{"compound": "Cu2ZrTeSeS", "space_group": "#12", "method": "r²SCAN", "CIELAB lightness": 69, "redness (a*)": 0.00, "b*": 4, "CIELAB chroma C*": 4}
{"compound": "YPdSn2", "space_group": "#129", "method": "r²SCAN", "CIELAB lightness": 86, "redness (a*)": -2, "b*": 19, "CIELAB chroma C*": 19}
{"compound": "Sr2TlSi2", "space_group": "#65", "method": "r²SCAN", "CIELAB lightness": 66, "redness (a*)": 3, "b*": -8, "CIELAB chroma C*": 8}
{"compound": "YPbSn", "space_group": "Cmcm", "method": "r²SCAN", "CIELAB lightness": 81, "redness (a*)": 3, "b*": 3, "CIELAB chroma C*": 4}
{"compound": "Hf3Ru3GeSi2", "space_group": "#189", "method": "r²SCAN", "CIELAB lightness": 77, "redness (a*)": -1, "b*": 0.00, "CIELAB chroma C*": 1}
{"compound": "CaNiBi2", "space_group": "#129", "method": "r2SCAN+rVV10", "CIELAB lightness": 79, "redness (a*)": 6, "b*": 8, "CIELAB chroma C*": 10}
{"compound": "LiC12", "space_group": "P6/mmm", "method": "r2SCAN+rVV10", "CIELAB lightness": 46, "redness (a*)": 11, "b*": 5, "CIELAB chroma C*": 12}
{"compound": "Sr2PtAs2", "space_group": "#12", "method": "r2SCAN+rVV10", "CIELAB lightness": 66, "redness (a*)": 2, "b*": -3, "CIELAB chroma C*": 4}
{"compound": "Sr2AlSi", "space_group": "#11", "method": "r²SCAN", "CIELAB lightness": 70, "redness (a*)": 5, "b*": -1, "CIELAB chroma C*": 5}
{"compound": "Ca2Pd3Au4", "space_group": "#69", "method": "r²SCAN", "CIELAB lightness": 82, "redness (a*)": -1, "b*": 5, "CIELAB chroma C*": 5}
{"compound": "Ti4SiP", "space_group": "P4/mcc", "method": "r²SCAN", "CIELAB lightness": 78, "redness (a*)": 1, "b*": 3, "CIELAB chroma C*": 3}
{"compound": "Hf3Mn2Pt", "space_group": "P4/mmm", "method": "r²SCAN", "CIELAB lightness": 78, "redness (a*)": 1, "b*": 0.00, "CIELAB chroma C*": 1}
{"compound": "Ru2Zn3Sn2", "space_group": "#62", "method": "r²SCAN", "CIELAB lightness": 72, "redness (a*)": -2, "b*": 0.00, "CIELAB chroma C*": 2}
{"compound": "SrPd6Pt6", "space_group": "Immm", "method": "r²SCAN", "CIELAB lightness": 84, "redness (a*)": 2, "b*": 3, "CIELAB chroma C*": 4}
{"compound": "MgAu6Al5", "space_group": "#65", "method": "r²SCAN", "CIELAB lightness": 93, "redness (a*)": 0.00, "b*": -1, "CIELAB chroma C*": 1}
{"compound": "CuAg6", "space_group": "C2/m", "method": "r²SCAN", "CIELAB lightness": 96, "redness (a*)": 0.00, "b*": 13, "CIELAB chroma C*": 13}
{"compound": "ScNb4Ru5", "space_group": "P4/mmm", "method": "r²SCAN", "CIELAB lightness": 79, "redness (a*)": -1, "b*": -5, "CIELAB chroma C*": 5}
{"compound": "Ca2Ag9In", "space_group": "R-3m", "method": "r²SCAN", "CIELAB lightness": 90, "redness (a*)": 0.00, "b*": 7, "CIELAB chroma C*": 7}
{"compound": "CaPd6In", "space_group": "#187", "method": "r²SCAN", "CIELAB lightness": 81, "redness (a*)": 1, "b*": 5, "CIELAB chroma C*": 5}
{"compound": "NiAl", "space_group": "#198", "method": "r²SCAN", "CIELAB lightness": 73, "redness (a*)": -2, "b*": -9, "CIELAB chroma C*": 9}
{"compound": "HfPd6Cu2", "space_group": "C2/m", "method": "r²SCAN", "CIELAB lightness": 82, "redness (a*)": 1, "b*": 5, "CIELAB chroma C*": 5}
{"compound": "Li2NbO3", "space_group": "#71", "method": "r²SCAN", "CIELAB lightness": 63, "redness (a*)": -9, "b*": 39, "CIELAB chroma C*": 40}
{"compound": "HfTi5", "space_group": "#189", "method": "r²SCAN", "CIELAB lightness": 82, "redness (a*)": 1, "b*": 2, "CIELAB chroma C*": 2}
{"compound": "Hf5NbZn4", "space_group": "#123", "method": "r²SCAN", "CIELAB lightness": 78, "redness (a*)": 1, "b*": 1, "CIELAB chroma C*": 1}
{"compound": "Sc6Cu5Si", "space_group": "#65", "method": "r²SCAN", "CIELAB lightness": 70, "redness (a*)": 3, "b*": 5, "CIELAB chroma C*": 6}
{"compound": "Sr2Pd3InGe4", "space_group": "#115", "method": "r²SCAN", "CIELAB lightness": 77, "redness (a*)": 2, "b*": 13, "CIELAB chroma C*": 13}
{"compound": "CuCoMn4S8", "space_group": "F-43m", "method": "r²SCAN", "CIELAB lightness": 64, "redness (a*)": -2, "b*": -3, "CIELAB chroma C*": 4}
{"compound": "RhInSb", "space_group": "#216", "method": "r²SCAN", "CIELAB lightness": 76, "redness (a*)": 0.00, "b*": -4, "CIELAB chroma C*": 4}
{"compound": "SrLaNi8B2", "space_group": "#191", "method": "r²SCAN", "CIELAB lightness": 81, "redness (a*)": -4, "b*": 7, "CIELAB chroma C*": 8}
{"compound": "MoPt6Zn", "space_group": "P4/mmm", "method": "r²SCAN", "CIELAB lightness": 86, "redness (a*)": 1, "b*": -2, "CIELAB chroma C*": 2}
{"compound": "FeNiRh2", "space_group": "#139", "method": "r²SCAN", "CIELAB lightness": 89, "redness (a*)": -1, "b*": 2, "CIELAB chroma C*": 2}
{"compound": "TiNbAuZn", "space_group": "#47", "method": "r²SCAN", "CIELAB lightness": 76, "redness (a*)": 3, "b*": 2, "CIELAB chroma C*": 4}